Computed values

Crystal; Symmetry; Case; Functional; Reduction potential vs. Mg [V]; Theoretical Mg capacity of the first reduction plateau [mAh/g]; Anodic limit vs. Mg [V]; Gravimetric capacity from magnesium released in the initial oxidation step [mAh/g]
MgZrN2; I41/amd; metal: Mg; r²SCAN; 0.00; 0; 1.12; 373